DFT results

amorphous InGaZnO4 with 6.9 OH groups/nm², surface O atom (bonded to H, Zn and Ga; 0.5 Å below the adsorbate-free surface's top heavy atom) beside reacted hexafluoroacetylacetone (enol) (split into C5HF6O2 (on Ga) and H (on O)), adsorbed at an areal density of 0.86/nm² / r2SCAN on r2SCAN+rVV10 geometries (remark: one small patch, and a learned potential made the glass; the surface is metastable, as it has a lower form; other products may be lower) / Bader charge of O (ground state) -1.28 e / Bader charge of O (with the core hole, counting its charge) -0.79 e